Computed values

When Sn2NF4Br (Pmmm) is calculated with PBE, the electronic DOS in a window of about ±0.2 eV centered on the Fermi energy is 0.758 states/eV per atom.
We ran LDA on Al3Ni2 (R-3m) and found that its electronic DOS in a window of about ±0.2 eV centered on the Fermi energy is 0.622 states/eV per atom.
We ran PBEsol on InSn (P63/mmc) and found that its electronic DOS in a window of about ±0.2 eV centered on the Fermi energy is 0.525 states/eV per atom.
When Heusler Co2FeSi is calculated with PW91 (remark: doubtful), the electronic DOS in a window of about ±0.2 eV centered on the Fermi energy is 0.827 states/eV per atom and the spin polarization P close to the Fermi level is -54.52 %.